We ran rev-vdW-DF2 on r2SCAN+rVV10 geometries on the reaction Si-H + H2O → Si-OH + H2 of one molecule with one Si-H bond in amorphous H12Si108 (a-Si:H, 10 at.% H) (at one 1.5 Å bond picked for a low transition state, with the attacked Si bonded to H at 1.50, Si at 2.30, Si at 2.32 and Si at 2.32 Å, and the leaving H to 1 Si) (remark: the same calculation in r2SCAN+rVV10 missed its lab check on reaction energies; a learned potential made the glass; some cells of the glass have a lower form) and found that its E_products − E_reactants (free molecule and empty glass as reactants, byproduct removed to the gas phase) is -0.74 eV. We ran HSE06+D3(BJ)//r2SCAN+rVV10 on 6-atom Ru cluster on α-cristobalite SiO2(101) with 4.9 F per 100 Å² (lowest form found, unreacted with the surface) (remark: the same calculation in r2SCAN+rVV10 missed its lab check; rests on an intact structure that is metastable against reacting with the surface; the program warned about an electronic state) and found that its average adatom–adatom binding energy per atom of the cluster, isolated-adatom reference (positive = attractive) is 2.52 eV, its cohesive energy per atom of the adsorbed cluster, including its bonding to the surface, vs. free atoms (positive = bound) is 2.81 eV and its energy to split into supported clusters of 4 and 2 atoms is 4.98 eV. We ran ωB97M-V/SMD//B3LYP-D4 on Ge–O bond breaking by HCl(aq) in the oxide of SiGe modeled as a GeF3-OSiH3 cluster (3 further explicit waters, etchant at 1 mol/L, its parts already together, associative path) (remark: this method missed its lab check) and found that its maximum Gibbs energy rise from the reactants or any minimum to a later transition state at 25 °C is 38.5 kJ/mol and its log10 of the Eyring rate constant per bond (s⁻¹) at 25 °C and 1 M preassociated etchant is 6.1. We ran HSE06 (partly with r2SCAN force constants) + T-matrix and Boltzmann transport on a germanium-for-silicon substitution in β-silicon nitride (neutral, 1e20 defects/cm³, averaged over directions) (remark: the same calculation in r2SCAN missed its lab check; this method makes the pure crystal's conductivity far too high; a defect's relative effect may be much too large) and found that its lattice thermal conductivity reduction at 300 K is 47 %. We ran ωB97M-V//r2SCAN+rVV10 on H2Se adsorbed on the hydroxylated anatase TiO2 (001) surface (4.7 terminal OH nm⁻²) (coverage 0.78 per nm², intact) (remark: not checked against measurements; the real surface's reconstruction is left out) and found that its electronic adsorption energy ΔE_ads, exothermic negative is -0.35 eV. When CoCp(CO)2 adsorbed on Co(0001) is calculated with detailed balance with unit sticking on optB88-vdW//rev-vdW-DF2 (remark: the same calculation in rev-vdW-DF2 missed its lab check on binding energies), the desorption rate constant at 200 °C, log10(k/s⁻¹) is -7.0, the desorption rate constant at 300 °C, log10(k/s⁻¹) is -2.5 and the desorption rate constant at 400 °C, log10(k/s⁻¹) is 0.6. When an O atom (bonded to 2 Ga and 1 Zn; 3.83 Å from the defect) at interstitial H (charge +1; as a hydroxyl; nearest metals Ga at 2.4 Å, Ga at 2.5 Å, Zn at 2.9 Å, Zn at 3.1 Å and Ga at 3.2 Å) in low-density amorphous InGaZnO4 (5.24 g/cm³) is calculated with HSE06 on r2SCAN geometries (remark: such values missed their lab check; a learned potential made the glass; the sign means little, as η is near 1), the ¹⁷O quadrupolar coupling constant C_Q is 4.55 MHz. When aqueous [Fe(NO3)2(H2O)4]⁺ (octahedral, sextet, ligand bound by 2 O; ligand, in any protonation state: nitrate) is calculated with B3LYP-D4/C-PCM with no outer waters, the bond distance R(Fe–O) to the ligand is 2.002 Å, the shortest Fe–O(water) distance is 2.040 Å and the maximum Fe–O(water) bond length is 2.078 Å. We ran r2SCAN on HSE06 geometries on a vacancy of O next to a vacancy of O in HfSiO4 in I41/amd (charge +1, spin 1/2, about C2v symmetry, nucleus: Hf with 7 O at 2.03 to 2.25 Å, 3.67 Å from the atom with the most spin, mean of 2 alike) and found that its Voronoi spin population of the atom is 0.102 electrons. We ran ωB97M-V/SMD//B3LYP-D4 with no outer waters on C10H14N2O8²⁻(aq) (singlet, protonated at amine N ×2; ligand, in any protonation state: ethylenediaminetetraacetate) and found that its orbital energy of the HOMO is -9.796 eV, its LUMO energy (may be a diffuse state) is 0.983 eV, its continuum-model energy of solvation is -875.7 kJ/mol and its dipole moment μ about the centre of mass is 23.56 D. We ran a mean-field microkinetic model on RPBE//rev-vdW-DF2 (worse than guessing on published processes) on thermal ALD of Mo3Si on Si-terminated Mo3Si(110) using Mo(C6H6)2 and then SiH2I2 (doses: 10 Pa for 2 s then 100 Pa for 10 s, with 5 s purges) (remark: this model missed its lab check; the model has no sink for the precursor's carbon, so any that stays limits growth; no growth of Mo3Si; that may be false, as this functional puts deposition too far uphill) and found that its net per-cycle Mo growth at 100 °C is 0.00 atoms/nm², its net per-cycle Si growth at 100 °C is 0.00 atoms/nm², its net per-cycle Mo growth at 200 °C is 0.00 atoms/nm², its net per-cycle Si growth at 200 °C is 0.00 atoms/nm², its net per-cycle Mo growth at 300 °C is 0.00 atoms/nm² and its net per-cycle Si growth at 300 °C is 0.00 atoms/nm². When the reaction Ru(tmm)(CO)3 → Ru(tmm)(CO)2* + CO* (Ru(tmm)(CO)3 = tricarbonyl(trimethylenemethane)ruthenium) at a full inhibitor layer of bis(dimethylamino)dimethylsilane (bound by SiMe2(NMe2)2 → SiC6H17N2* + ½ H2; 1.9 per nm²), less one molecule per cell, on clean Ru(0001) (1.57 nm² cell) is calculated with r2SCAN+rVV10 (remark: not checked against measurements; from a constrained structure, not a true saddle), the apparent activation energy relative to the separated reactants is -3.30 eV, the reaction barrier from the adsorbed state is 0.08 eV and the transition-state energy difference between the inhibited and uninhibited surfaces (inhibited − uninhibited, each at its best site) is 0.64 eV.